Computed values

Task: estimate the r2SCAN result for GeSiO4 (space group P3121).
Answer: ρ 3.49 g/cm³, signed distance to the hull of all other phases (positive above) 41 meV/atom and crystal binding energy relative to isolated atoms 5.70 eV/atom

Task: estimate the r²SCAN+rVV10 result for CdAsO2Cl (space group P21/m).
Answer: ρ 5.09 g/cm³, signed distance to the hull of all other phases (positive above) 3 meV/atom and crystal binding energy relative to isolated atoms 3.62 eV/atom

Q: What does r²SCAN+rVV10 give for Pd2Te3 (space group R-3m)?
A: The ρ is 8.37 g/cm³, the signed distance to the hull of all other phases (positive above) is 20 meV/atom, the crystal binding energy relative to isolated atoms is 3.59 eV/atom and the DOS(EF) is 0.36 per eV per atom.

Q: What does r2SCAN give for DyCd8 (space group I4/mmm)?
A: The ρ is 8.85 g/cm³, the signed distance to the hull of all other phases (positive above) is 25 meV/atom and the DOS(EF) is 0.31 per eV per atom.

Q: What does r²SCAN+rVV10 give for ordered SrTe0.5S0.5 (space group P4/mmm)?
A: The ρ is 4.29 g/cm³, the signed distance to the hull of all other phases (positive above) is 106 meV/atom and the crystal binding energy relative to isolated atoms is 4.53 eV/atom.

Q: What does r²SCAN+rVV10 give for ordered Mg0.75Hg0.25Se (space group P-43m)?
A: The ρ is 4.58 g/cm³, the signed distance to the hull of all other phases (positive above) is 31 meV/atom and the crystal binding energy relative to isolated atoms is 3.26 eV/atom.

Q: What does r²SCAN+U give for Na2Ba2FeTi3Si4O18 (space group P1)?
A: The ρ is 4.01 g/cm³ and the signed distance to the hull of all other phases (positive above) is 18 meV/atom.

Task: estimate the r²SCAN+U result for Lu2WO6 (space group P2/c).
Answer: ρ 9.74 g/cm³ and signed distance to the hull of all other phases (positive above) -51 meV/atom

Task: estimate the r2SCAN result for UNiRu2 (space group P4/mmm).
Answer: ρ 13.89 g/cm³, signed distance to the hull of all other phases (positive above) -15 meV/atom, crystal binding energy relative to isolated atoms 6.03 eV/atom and DOS(EF) 0.85 per eV per atom

Task: estimate the r2SCAN result for NdCu3S3 (space group P-31m).
Answer: ρ 5.59 g/cm³ and signed distance to the hull of all other phases (positive above) 21 meV/atom

Q: What does r²SCAN+rVV10 give for Ti3NbTl2C2 (space group P3m1)?
A: The ρ is 9.10 g/cm³, the signed distance to the hull of all other phases (positive above) is 1 meV/atom, the crystal binding energy relative to isolated atoms is 5.85 eV/atom and the DOS(EF) is 0.35 per eV per atom.

Task: estimate the r²SCAN+rVV10 result for AgCuHgSnTe4 (space group I-4).
Answer: ρ 6.61 g/cm³, signed distance to the hull of all other phases (positive above) 10 meV/atom and crystal binding energy relative to isolated atoms 2.85 eV/atom